Calculated properties

Task: estimate the PBEsol+DMFT result for Mg5FeNi2O8 (P4/mmm) (remark: not the ground state).
Answer: max. long-lived d moment (PM state) 3.816 μB and largest instantaneous d-shell magnetic moment 3.838 μB

Task: estimate the PBEsol+DMFT result for FeB2 (Pmmn).
Answer: max. long-lived d moment (PM state) 0.125 μB, largest instantaneous d-shell magnetic moment 1.677 μB and quasiparticle mass enhancement factor m*/mb 1.249

Q: What does PBEsol+DMFT give for 1T-VTe2 (P-3m1) (+3% equibiaxial strain in (0001), other strain components zero)?
A: The max. long-lived d moment (PM state) is 1.152 μB, the largest instantaneous d-shell magnetic moment is 2.176 μB and the quasiparticle mass enhancement factor m*/mb is 2.141.

Q: What does PBEsol+DMFT give for Ti2TaMoS8 (Pmm2)?
A: The max. long-lived d moment (PM state) is 0.149 μB, the largest instantaneous d-shell magnetic moment is 1.753 μB and the quasiparticle mass enhancement factor m*/mb is 1.068.

Q: What does PBEsol+DMFT give for RhSeSO8 (Cm) (at 2 GPa)?
A: The max. long-lived d moment (PM state) is 0.846 μB and the largest instantaneous d-shell magnetic moment is 1.429 μB.

Q: What does PBEsol+DMFT give for CoCu6 (R-3m)?
A: The max. long-lived d moment (PM state) is 0.905 μB, the largest instantaneous d-shell magnetic moment is 1.613 μB and the quasiparticle mass enhancement factor m*/mb is 2.248.

Task: estimate the PBEsol+DMFT result for ZnIr3Mn2 (P4/mmm) (remark: not the ground state).
Answer: max. long-lived d moment (PM state) 1.242 μB, largest instantaneous d-shell magnetic moment 2.378 μB and quasiparticle mass enhancement factor m*/mb 2.200

Task: estimate the PBEsol+DMFT result for MnPt4Ni5 (P4/m).
Answer: max. long-lived d moment (PM state) 3.640 μB and largest instantaneous d-shell magnetic moment 3.786 μB

Q: What does PBEsol+DMFT give for FeMn3Y2Si4 (P-4m2) (under +3% shear between [001] and [110])?
A: The max. long-lived d moment (PM state) is 1.991 μB and the largest instantaneous d-shell magnetic moment is 2.584 μB.

Task: estimate the PBEsol+DMFT result for In2AuCu2Co (P-4m2).
Answer: max. long-lived d moment (PM state) 0.570 μB, largest instantaneous d-shell magnetic moment 1.505 μB and quasiparticle mass enhancement factor m*/mb 1.667

Q: What does PBEsol+DMFT give for Ni5Ge (C2/m) (lattice parameters set to Pd5Ge values)?
A: The max. long-lived d moment (PM state) is 0.541 μB, the largest instantaneous d-shell magnetic moment is 1.045 μB and the quasiparticle mass enhancement factor m*/mb is 2.809.

Task: estimate the PBEsol+DMFT result for GaFe2C (P6_3/mmc) (remark: not the ground state).
Answer: max. long-lived d moment (PM state) 0.724 μB, largest instantaneous d-shell magnetic moment 1.849 μB and quasiparticle mass enhancement factor m*/mb 2.089

Q: What does PBEsol+DMFT give for LaCoSb (I41md) (on the lattice of LaCoAs)?
A: The max. long-lived d moment (PM state) is 0.295 μB, the largest instantaneous d-shell magnetic moment is 1.399 μB and the quasiparticle mass enhancement factor m*/mb is 1.408.

Task: estimate the PBEsol+DMFT result for MnNi6 (C2/m) (on the lattice of MnFe6).
Answer: max. long-lived d moment (PM state) 2.715 μB and largest instantaneous d-shell magnetic moment 3.106 μB

Task: estimate the PBEsol+DMFT result for Ta2Pd (I4/mcm).
Answer: max. long-lived d moment (PM state) 0.023 μB, largest instantaneous d-shell magnetic moment 0.892 μB and quasiparticle mass enhancement factor m*/mb 1.004

Task: estimate the PBEsol+DMFT result for TaTi3C2N2 (R-3m) ((10-10) plane strained biaxially by +2.25%).
Answer: max. long-lived d moment (PM state) 0.111 μB, largest instantaneous d-shell magnetic moment 1.482 μB and quasiparticle mass enhancement factor m*/mb 1.130

Task: estimate the PBEsol+DMFT result for NbTaHf (P3m1).
Answer: max. long-lived d moment (PM state) 0.145 μB, largest instantaneous d-shell magnetic moment 1.741 μB and quasiparticle mass enhancement factor m*/mb 1.055

Q: What does PBEsol+DMFT give for RhNa3O4 (I4/mmm)?
A: The max. long-lived d moment (PM state) is 0.558 μB, the largest instantaneous d-shell magnetic moment is 1.497 μB and the quasiparticle mass enhancement factor m*/mb is 1.356.

Q: What does PBEsol+DMFT give for Fe6CAs2 (P-31m) (at 10 GPa)?
A: The max. long-lived d moment (PM state) is 0.779 μB, the largest instantaneous d-shell magnetic moment is 1.914 μB and the quasiparticle mass enhancement factor m*/mb is 1.975.

Q: What does PBEsol+DMFT give for Ni3PtGe2 (P4mm)?
A: The max. long-lived d moment (PM state) is 0.032 μB, the largest instantaneous d-shell magnetic moment is 0.982 μB and the quasiparticle mass enhancement factor m*/mb is 1.218.

Task: estimate the PBEsol+DMFT result for RuCu3Al5 (I-4m2) (-1.2% uniaxial strain along [100]).
Answer: max. long-lived d moment (PM state) 0.249 μB, largest instantaneous d-shell magnetic moment 1.521 μB and quasiparticle mass enhancement factor m*/mb 1.144

Q: What does PBEsol+DMFT give for IrRh3 (P6_3/mmc)?
A: The max. long-lived d moment (PM state) is 0.147 μB, the largest instantaneous d-shell magnetic moment is 1.312 μB and the quasiparticle mass enhancement factor m*/mb is 1.166.

Q: What does PBEsol+DMFT give for Ti3Te (Pm-3n) (ε_[001] = +1%, uniaxial)?
A: The max. long-lived d moment (PM state) is 0.290 μB, the largest instantaneous d-shell magnetic moment is 1.701 μB and the quasiparticle mass enhancement factor m*/mb is 1.273.

Q: What does PBEsol+DMFT give for AuNi6Rh (P4/mmm)?
A: The max. long-lived d moment (PM state) is 0.346 μB, the largest instantaneous d-shell magnetic moment is 1.228 μB and the quasiparticle mass enhancement factor m*/mb is 2.024.